r²SCAN predicts that the (100) facet of BaLiN (Pnma) has an E_vac − E_VBM of 1.60 eV.
r2SCAN+rVV10 predicts that the (100) facet of As4Se8Si (F-43m) has an E_vac − E_VBM of 5.20 eV.
r²SCAN gives the (100) facet of Gd2O7Si2 (Pnma) an E_vac − E_VBM of 7.39 eV.
r2SCAN+D4 predicts that the (0001) surface of Bi2GeTe4 (R-3m) has an E_vac − E_VBM of 5.37 eV.
r2SCAN+rVV10 gives the (100) facet of Al2Na7Sb5 (P21/m) an E_vac − E_VBM of 2.96 eV.
r2SCAN+rVV10 gives the (01-18) surface of SrSn3Te4 (R-3m) an E_vac − E_VBM of 4.27 eV.
r2SCAN+rVV10 predicts that the (100) surface of HgGeTe (Pnma) has an E_vac − E_VBM of 4.40 eV.
r2SCAN+U+rVV10 predicts that the (101) facet of CuMg2O8V2 (P21/c) has an E_vac − E_VBM of 7.50 eV.